Calculated properties

1. Ag3ScCl6 (R-3): r2SCAN meta-GGA V/N 23.6 Å³/atom
2. sodium lithium ytterbium fluoride (NaLiYb$_2$F$_8$) (Cmcm): r2SCAN meta-GGA Yb-site μ$_{spin}$ magnitude (incl. SOC) 0.90 Bohr magnetons, net spin magnetisation including spin-orbit coupling 1.83 μB per formula unit
3. calcium iron fluoride (CaFeF$_4$) (I4/mcm): r²SCAN+U d$_{NN}$(Fe–F) 2.02 Å, d$_{NN}$(Ca–F) 2.33 Å
4. C14 Co$_2$Ta: r2SCAN meta-GGA Co-site μ$_{spin}$ magnitude (incl. SOC) 1.63 Bohr magnetons, net spin magnetisation including spin-orbit coupling 3.17 μB per formula unit
5. silver scandium tin selenide (AgScSnSe$_3$) (Cmcm): HSE06 hybrid DFT theoretical energy gap 1.34 eV
6. ErCuSi (P63/mmc): r2SCAN meta-GGA average Er Bader charge 1.65 e, average Cu Bader charge -0.62 e, average Si Bader charge -1.03 e
7. Pd2AgCd3 (P4/mmm): r2SCAN meta-GGA reflectance at a wavelength of 450 nm 44 %, reflectance at a wavelength of 550 nm 62 %, reflectance at a wavelength of 633 nm 76 %, reflectance at a wavelength of 650 nm 78 %
8. CsPu(PO4)2 (P-3): r²SCAN+U net magnetization 0.25 μ_B/atom